Task: estimate the RPBE ΔSCF on r2SCAN+rVV10 geometries result for a surface Mo atom (bonded to 10 Mo, and to O of the adsorbate; level with the adsorbate-free surface's top heavy atom; one of 3 alike) beside intact adsorbed OH on adsorbate-free Mo (110) facet (coverage 0.89 × 10¹⁴ cm⁻²).
Answer: Mo 3d5/2 BE (vs. E$_{F}$, one-point calibration to experiment) 227.81 eV and Mo 3d5/2 binding energy shift relative to the substrate peak -0.08 eV